Simulation summary

Compound & System & Theory & Remark & Result \\
\hline
amorphous gallium-zinc oxide (2:1 Ga:Zn) & nearest metal to an H on metal at an O vacancy holding two H (charge 0) & DFT-r2SCAN & such values missed their lab check; a learned potential made the glass & arithmetic mean of the unsigned ⁷¹Ga quadrupole couplings C_Q (eQV_zz/h) at 4 such gallium sites 20.4 MHz; lower end of the range of unsigned ⁷¹Ga quadrupole couplings C_Q at 4 such gallium sites 14.9 MHz; largest absolute ⁷¹Ga NQCC (C_Q) across 4 sites where that atom is Ga 26.3 MHz; standard deviation (1σ) of the magnitude of the ⁷¹Ga quadrupolar coupling constant C_Q over 4 sites where that atom is Ga 4.9 MHz \\
amorphous InGaZnO4 generated with a cooling rate of 3 K/ps & metal atom (of those within 4 Å) whose 1s level changes most at an O vacancy (charge +2) & DFT-r2SCAN & such values missed their lab check; a learned potential made the glass; some sites aren't minima in HSE06; some sites include a lasting rearrangement of the glass & arithmetic mean of the unsigned ⁷¹Ga quadrupole couplings C_Q (eQV_zz/h) at 6 such gallium sites 36.0 MHz; lower end of the range of unsigned ⁷¹Ga quadrupole couplings C_Q at 6 such gallium sites 10.5 MHz; largest absolute ⁷¹Ga NQCC (C_Q) across 6 sites where that atom is Ga 65.8 MHz; standard deviation (1σ) of the magnitude of the ⁷¹Ga quadrupolar coupling constant C_Q over 6 sites where that atom is Ga 23.5 MHz \\
amorphous indium gallium zinc oxide with an atomic ratio of In:Ga:Zn = 1:3:6 & nearest metal to an H on metal at an O vacancy holding two H (charge +2) & LAK on r²SCAN geometries & such values missed their lab check; a learned potential made the glass; some sites aren't minima in HSE06; some sites include a lasting rearrangement of the glass & arithmetic mean of the unsigned ⁷¹Ga quadrupole couplings C_Q (eQV_zz/h) at 4 such gallium sites 19.4 MHz; lower end of the range of unsigned ⁷¹Ga quadrupole couplings C_Q at 4 such gallium sites 11.0 MHz; largest absolute ⁷¹Ga NQCC (C_Q) across 4 sites where that atom is Ga 26.6 MHz; standard deviation (1σ) of the magnitude of the ⁷¹Ga quadrupolar coupling constant C_Q over 4 sites where that atom is Ga 6.4 MHz \\
amorphous indium gallium zinc oxide with an atomic ratio of In:Ga:Zn = 1:2:1 & metal with a share of the trapped electrons at interstitial H (charge -1; with two electrons trapped on metals) & DFT-r2SCAN & such values missed their lab check; a learned potential made the glass; some sites may ionize in a larger cell; most sites include a lasting rearrangement of the glass; most sites are probably less stable than at charge +1 & arithmetic mean of the unsigned ⁷¹Ga quadrupole couplings C_Q (eQV_zz/h) at 8 such gallium sites 16.5 MHz; lower end of the range of unsigned ⁷¹Ga quadrupole couplings C_Q at 8 such gallium sites 8.0 MHz; largest absolute ⁷¹Ga NQCC (C_Q) across 8 sites where that atom is Ga 26.0 MHz; standard deviation (1σ) of the magnitude of the ⁷¹Ga quadrupolar coupling constant C_Q over 8 sites where that atom is Ga 6.6 MHz \\